| Formula | Space group | Case | observed | Method | Remark | Result |
|---|---|---|---|---|---|---|
| Ta2MoOs | Fm-3m | +1.5% biaxial strain in the (111) plane | - | r2SCAN | - | cell volume per atom 16.5 A^3/atom |
| Ba4Zn6AlTlSn8 | I-42m | - | - | PBEsol | - | heat of formation -0.42 eV/atom |
| MgPb5Se6 | R32 | - | - | r²SCAN0 | - | photon energy at which the absorption coefficient reaches 10 μm⁻¹ 2.942 eV; reflectance R at λ = 589 nm 25.49 %; RI at 589 nm 3.040; extinction coefficient at 589 nm 0.000; RI at 193 nm 1.588; extinction coefficient at 193 nm 2.443 |
| C10H8Cl2AgI2N2 | P-1 | under biaxial strain of -2.4% in the (001) plane | - | v2-sregTM | - | density of electronic states g(E) within roughly 0.4 eV on either side of the Fermi level 0.109 states/eV per atom |
| C12H6N2O2S2 | P21/c | at 4 GPa | - | r²SCAN+D3(BJ) | - | computed band gap 0.97 eV |
| MgCdTe2 | Amm2 | - | - | LAK | - | cell volume per atom 36.4 A^3/atom |
| ZrV2C | Cmcm | - | - | r2SCAN | - | cell volume per atom 12.9 A^3/atom |
| CsNa2As | Fm-3m | - | - | r2SCAN | - | directionally averaged hole effective mass (harmonic mean) 0.304 m0; C11 45.82 GPa; C12 9.72 GPa; C44 0.25 GPa |
| MgNi2Al | P6_3/mmc | - | - | RPA@r²SCAN | - | relative energy vs. the P4/mmm polymorph 100.0 meV atom⁻¹ |
| D03 Cu3Sn | - | - | Cu3Sn (phase not stated): formation enthalpy -8 kcal/mol, or -0.087 eV/atom (298 K) | BEEF-vdW | - | heat of formation 0.06 eV/atom |
| Cs2InF5 | P4/mmm | - | - | DD-RSH-CAM | - | computed direct band gap 11.15 eV |
| Ta7Cu6 | R-3m | under biaxial strain of +1% in the (0001) plane | - | r2SCAN | - | unit cell dimension a 5.010 Å; c-axis length 27.14 Å; ρ_calc 13.91 g/cm³; average nearest-neighbor distance ⟨dNN⟩ 2.581 Å; min. Cu–1NN distance 2.459 Å; maximum first-shell Cu–neighbour separation r_max 3.031 Å |
| PoSe3 | Im-3m | +2.25% biaxial strain in the (001) plane | - | r2SCAN | doubtful | E_strain 9.826 meV atom⁻¹ |
| CaZn3In | I4mm | - | - | r2SCAN | - | heat of formation -0.26 eV/atom |
| Cs2RbFeF6 | I4/m | spins antiparallel between neighbouring (101) planes | - | HSE06 | - | magnetic moment 0.00 Bohr magnetons per atom |
| InGa3AlSb5 | Cm | +3% axial strain along [1-100] at fixed cross-section | - | r2SCAN | doubtful: the gap is so narrow that the bands may be crossed or inverted | computed direct band gap 0.032 eV |
| Pb3SnCd2Te6 | P-3m1 | P-3m1 ordering, 17% unlike pairs | - | MACE-MPA-0 (machine-learned potential) | - | polycrystalline shear wave velocity 1.413 km/s; elastic Debye temperature θD 147.8 K |
| Ir9Pt | P-6m2 | - | - | GFN1-xTB (tight binding) | - | cell volume per atom 15.7 A^3/atom |
| Au2CoSn | F-43m | - | - | HSE06 | doubtful: it includes the strain energy of another functional's geometry | relative energy vs. the P4/mmm polymorph -106.2 meV atom⁻¹ |
| PbGe2Si5 | Pmm2 | - | - | PET-OMAD-S (machine-learned potential) | - | lowest optical phonon frequency at Γ (imaginary shown as negative) 46.68 cm⁻¹ |
| Ti2CrPt9 | P4/mmm | - | - | MACE-MPA-0 (machine-learned potential) | - | lowest optical phonon frequency at Γ (imaginary shown as negative) 64.87 cm⁻¹ |
| face-centered cubic Ar | - | under biaxial strain of +1.6% in the (111) plane | unstrained Ar (solid, Fm-3m): electron mass 0.45 m_e (from Wannier series of methyl iodide impurity, impurity absorption spectra) | LDA | - | electron effective mass 0.51 m0 |
| CuAg3Cd2Ge2S2Te6 | P1 | at 4 GPa | - | HSE06 | - | computed direct band gap 1.026 eV |
| MnRhIr6 | Fmmm | - | - | GAM | - | magnetic moment 0.37 Bohr magnetons per atom |